Calculated properties

When the perovskite phase of SmAlO₃ (space group Pnma, zero stress, pseudocubic axes with a ≤ b ≤ c) is calculated with r2SCAN+rVV10, the unit-cell edge length a is 3.725 Å, the unit cell parameter b is 3.730 Å, the cell parameter along the c axis is 3.730 Å and the cell volume divided by the number of formula units is 51.81 Å³.

When one Ar atom in BPSG with an atomic ratio B:P:Si = 3:2:14 (modeled as Si₂₈B₆P₄O₇₅) (lowest-energy site in one cell, centered 3.1 Å from the nearest atom of the pristine glass, shortest contact Ar–O 3.19 Å) is calculated with r2SCAN+rVV10 (remark: not checked against measurements; the glass is a bond-switching model), the solution energy (relative to the free gas, negative if bound) is -0.26 eV and the ZPE correction to the solution energy is 0.01 eV.

We ran r2SCAN with a full core hole on an O atom (neighbours Ga at 1.87 Å (which has 4 O), Zn at 1.90 Å (4 O), Zn at 1.91 Å (4 O)) in a-InGaZnO₄ (low density, 5.24 g/cc) (undefected host, quenched structure no. 4, broadening width 1 eV, energies corrected to reproduce the experimental peak in ZnO) (remark: such values missed their lab check; a learned potential made the glass) and found that its rising-edge energy at 0.25 Mb in the O K-edge absorption spectrum is 532.17 eV, its center of mass of the O K-edge XAS spectrum between 528 and 548 eV is 538.65 eV, its location of the 1st of 3 maxima in the O K-edge absorption cross-section is 534.7 eV, its energy position of oxygen K-edge XANES peak 2 of 3 is 536.7 eV and its photon energy at the 3rd of 3 O K-edge absorption maxima is 541.5 eV.

We ran ωB97M-V/SMD//B3LYP-D4 with no outer waters on the aqueous conversion of [Si(C3H2O4)2(OH)(H2O)]⁻ (octahedral, singlet, ligand bound by 4 carboxyl O) to [Si(C3H2O4)2(OH)]⁻ (trigonal bipyramidal, singlet, ligand bound by 4 carboxyl O) (balanced by liquid water; ligand, in any protonation state: malonate) (remark: not checked against measurements) and found that its standard Gibbs energy change at 25 °C is -8.2 kJ/mol.

We ran rev-vdW-DF2 on NH₂NH(ads) → NH₂N(ads) + H(ads) on the Ru(101̄1) surface (remark: not checked against measurements) and found that its reaction energy E_rxn, non-interacting separate adsorbates is -0.09 eV.

When an In atom (bonded to 6 O; 3.46 Å from the defect) at an O vacancy holding one H (charge -1; as H on metal; the missing O was bonded to 3 In and 1 Zn; nearest metals Zn at 1.7 Å, In at 2.1 Å, In at 2.4 Å, In at 2.5 Å and In at 3.5 Å) in amorphous In-Ga-Zn-O (In:Ga:Zn = 3:1:2) is calculated with LAK on r2SCAN geometries (remark: such values missed their lab check, which had only other elements; a learned potential made the glass; it may ionize in a larger cell; metals trap two of the electrons, and in HSE06 such forms are almost never as stable as charge +1), the quadrupole coupling constant C_Q of ¹¹⁵In is 244 MHz.

When CHCHC adsorbed on Rh(111) precovered with 4.0 CH3C per nm² (1.01 nm² cell) is calculated with rev-vdW-DF2 (remark: this method missed its lab check on clean surfaces), the formation energy with CH₄(g) and H₂(g) as reference states is 3.32 eV and the adsorption energy relative to that on the clean surface (positive = destabilized) is 0.22 eV.

We ran r2SCAN+rVV10 on a short-circuited CoAl(001)/AlN(0001)/CoAl(001) capacitor with a wurtzite film and Co-terminated electrodes (t = 8 cation planes, CoAl (CsCl type) strained to film, abrupt, single-domain, planes numbered along +P) (remark: not checked against measurements) and found that its PDOS of cation plane 7 at the Fermi level is 0.014 per eV per cation and its PDOS of cation plane 8 at the Fermi level is 0.026 per eV per cation.